DFT results

- barium tetragermanate (P321), interstitial H atom (H_i): r²SCAN with HSE06 band edges (remark: further charges may be stable) transition level above valence band (+1/-1) 4.34 eV, transition level below conduction band (+1/-1) 0.86 eV
- α-beryllium oxide, O vacancy defect (Vac_O): r2SCAN meta-GGA (remark: some electrons of v_O(-4) may be the host's own; v_O(-4) has rearranged away from the named sites; v_O(-4) may not be converged; the host may rearrange around v_O(-4)) transition level above valence band (-2/-4) 8.07 eV
- RhSnS (P21/c), P substituting for S (P_S): r²SCAN with HSE06 band edges transition level above valence band (0/-1) 0.01 eV, transition level below conduction band (0/-1) 0.55 eV
- normal spinel magnesium indium sulfide, interstitial H atom (H_i): HSE06 hybrid DFT transition level above valence band (+1/-1) 2.31 eV, transition level below conduction band (+1/-1) 0.44 eV
- SrSi7N10 (Pc), Si on the N site (Si_N), 2a (0.2, 0.16, 0.33): r²SCAN with HSE06 band edges (remark: further charges may be stable) transition level above valence band (+3/+2) 0.95 eV, transition level below conduction band (+3/+2) 4.37 eV, transition level above valence band (+2/+1) 1.20 eV, transition level below conduction band (+2/+1) 4.12 eV, transition level above valence band (+1/0) 2.22 eV, transition level below conduction band (+1/0) 3.10 eV
- α-NaFeO2-type potassium bismuth sulfide, Ba substituting for K (Ba_K): HSE06 hybrid DFT transition level above valence band (+1/0) 2.14 eV, transition level below conduction band (+1/0) 0.00 eV
- CaSb10O10S6 (C2/c), Eu on Ca's site: r²SCAN with HSE06 band edges (remark: The perfect crystal gains by a distortion that a defect or a carrier set off in another calculation, so it is probably unstable at 0 K, and these numbers are for the undistorted form) transition level above valence band (+1/0) 1.27 eV, transition level below conduction band (+1/0) 1.24 eV, transition level above valence band (0/-1) 2.13 eV, transition level below conduction band (0/-1) 0.37 eV
- monoclinic zirconia (P21/c), Al substituting for Zr next to Sr substituting for Zr (Al_Zr–Sr_Zr): r2SCAN meta-GGA (remark: the host may rearrange around Al_Zr–Sr_Zr(-1)) transition level above valence band (-1/-3) 1.21 eV
- Hg3CdS4 (Pmn21), Cd vacancy: HSE06 hybrid DFT transition level above valence band (+4/+2) 0.53 eV, transition level below conduction band (+4/+2) 0.36 eV, transition level above valence band (+2/0) 0.56 eV, transition level below conduction band (+2/0) 0.33 eV, transition level above valence band (0/-2) 0.79 eV, transition level below conduction band (0/-2) 0.10 eV
- Tb3CuSiSe7 (P63), Zr substituting for Tb (Zr_Tb): r²SCAN with HSE06 band edges (remark: 4f levels left out) transition level above valence band (+1/0) 1.63 eV, transition level below conduction band (+1/0) 0.73 eV
- tin disulfide (Fd-3m), S self-interstitial (S_i): r²SCAN with HSE06 band edges (remark: further charges may be stable) transition level above valence band (+4/+3) 0.34 eV, transition level below conduction band (+4/+3) 1.73 eV, transition level above valence band (+3/+2) 0.43 eV, transition level below conduction band (+3/+2) 1.64 eV, transition level above valence band (+2/+1) 0.90 eV, transition level below conduction band (+2/+1) 1.18 eV
- ordered ZnTe0.5Se0.5 (Cm), Te vacancy defect (Vac_Te), 2a (0.68, 0, 0.54): HSE06 hybrid DFT (remark: further charges may be stable) transition level above valence band (+2/0) 1.03 eV, transition level below conduction band (+2/0) 1.07 eV, transition level above valence band (0/-2) 1.79 eV, transition level below conduction band (0/-2) 0.31 eV
- wurtz-stannite Cu2HgSiSe4, La substituting for Hg (La_Hg): r²SCAN with HSE06 band edges transition level above valence band (+1/0) 1.04 eV, transition level below conduction band (+1/0) 0.01 eV
- ZnInPS (R3m), Al substituting for Zn (Al_Zn): r²SCAN with HSE06 band edges transition level above valence band (+1/0) 1.68 eV, transition level below conduction band (+1/0) 0.02 eV
- bixbyite yttrium oxide, Hf substituting for Y next to N substituting for O (Hf_Y–N_O): r2SCAN meta-GGA (remark: at or just beyond a band edge in HSE06) transition level above valence band (-1/-2) 5.12 eV
- chalcopyrite ZnSiP2 (I-42d), P on Zn's site: DD-RSH-CAM transition level above valence band (+3/+2) 0.22 eV, transition level below conduction band (+3/+2) 1.81 eV, transition level above valence band (+2/+1) 0.58 eV, transition level below conduction band (+2/+1) 1.45 eV, transition level above valence band (+1/0) 1.39 eV, transition level below conduction band (+1/0) 0.64 eV
- antimony trisulfide (C2/m), Sn substituting for Sb (Sn_Sb), 4i site at (0.13, 0, 0.49): DD-RSH-CAM transition level above valence band (+1/-1) 0.73 eV, transition level below conduction band (+1/-1) 1.02 eV
- ZnAlPSe (R3m), Se vacancy: HSE06 hybrid DFT (remark: further charges may be stable) transition level above valence band (+2/0) 1.21 eV, transition level below conduction band (+2/0) 1.70 eV, transition level above valence band (0/-2) 2.40 eV, transition level below conduction band (0/-2) 0.51 eV
- Sr2CuGaO3S (P4/nmm), Mg on Ga's site: HSE06 hybrid DFT transition level above valence band (0/-1) 0.10 eV, transition level below conduction band (0/-1) 1.96 eV
- RuAsTe (P21/c), F substituting for Te (F_Te): r²SCAN with HSE06 band edges (remark: further charges may be stable) transition level above valence band (+1/0) 1.35 eV, transition level below conduction band (+1/0) 0.29 eV, transition level above valence band (0/-1) 1.46 eV, transition level below conduction band (0/-1) 0.18 eV
- double perovskite La2ZnPtO6, O vacancy defect (Vac_O), reduced coordinates (0.35, 0.21, 0.05), position 4e: HSE06 hybrid DFT (remark: further charges may be stable) transition level above valence band (+2/+1) 0.39 eV, transition level below conduction band (+2/+1) 2.96 eV, transition level above valence band (+1/0) 1.02 eV, transition level below conduction band (+1/0) 2.32 eV
- wurtzite AlN (P63mc), S on N's site next to interstitial N: HSE06 hybrid DFT (remark: the host may rearrange around S_N–N_i(-2)) transition level above valence band (0/-2) 4.53 eV, transition level below conduction band (0/-2) 1.07 eV
- KNdS2 (R-3m), interstitial K: DD-RSH-CAM (remark: 4f levels left out) transition level above valence band (+1/0) 3.81 eV, transition level below conduction band (+1/0) 0.06 eV
- Rb2TbYO4 (P-3m1), Zr substituting for Y (Zr_Y): r²SCAN with HSE06 band edges (remark: further charges may be stable; 4f levels left out) transition level above valence band (+1/0) 4.45 eV, transition level below conduction band (+1/0) 0.86 eV
- α-Al2O3 (R-3c), Ca on Al's site next to Cl on O's site: r2SCAN meta-GGA (remark: Ca_Al–Cl_O(-2) has rearranged away from the named sites; the host may rearrange around Ca_Al–Cl_O(-2); at or just beyond a band edge in HSE06) transition level above valence band (0/-2) 7.45 eV
- molybdenum trioxide (Pna21), Mo vacancy defect (Vac_Mo): r²SCAN with HSE06 band edges (remark: further charges may be stable) transition level above valence band (+2/+1) 1.26 eV, transition level below conduction band (+2/+1) 1.81 eV, transition level above valence band (+1/0) 1.34 eV, transition level below conduction band (+1/0) 1.74 eV, transition level above valence band (0/-2) 1.47 eV, transition level below conduction band (0/-2) 1.61 eV
- Y2OS2 (P21/c), S vacancy defect (Vac_S), reduced coordinates (0.42, 0.22, 0.47), position 4e: DD-RSH-CAM (remark: further charges may be stable) transition level above valence band (+2/+1) 2.47 eV, transition level below conduction band (+2/+1) 1.58 eV, transition level above valence band (+1/0) 3.08 eV, transition level below conduction band (+1/0) 0.97 eV
- CuSbS3 (R-3), Sb self-interstitial (Sb_i): r²SCAN+rVV10 with HSE06 band edges (remark: further charges may be stable) transition level above valence band (+3/+2) 0.44 eV, transition level below conduction band (+3/+2) 0.43 eV, transition level above valence band (+2/+1) 0.59 eV, transition level below conduction band (+2/+1) 0.28 eV, transition level above valence band (+1/0) 0.86 eV, transition level below conduction band (+1/0) 0.01 eV
- BaCaMgSbP (Cmc21), Ni on Mg's site: r²SCAN+rVV10 with HSE06 band edges transition level above valence band (+1/0) 0.06 eV, transition level below conduction band (+1/0) 1.24 eV, transition level above valence band (0/-1) 0.75 eV, transition level below conduction band (0/-1) 0.55 eV
- GaAl2N3 (Cm), N self-interstitial (N_i): HSE06 hybrid DFT (remark: further charges may be stable) transition level above valence band (0/-1) 2.88 eV, transition level below conduction band (0/-1) 1.81 eV
- SrBiS2F (P4/nmm), Li on Sr's site: r²SCAN+rVV10 with HSE06 band edges (remark: further charges may be stable; By its imaginary polar vibration the perfect crystal would distort at 0 K, and these numbers are for the undistorted form) transition level above valence band (0/-1) 0.09 eV, transition level below conduction band (0/-1) 1.13 eV
- Ta2Pd3Se8 (Pbam), Pd vacancy defect (Vac_Pd), 2a (0, 0, 0): HSE06 hybrid DFT transition level above valence band (-1/-2) 1.01 eV, transition level below conduction band (-1/-2) 0.22 eV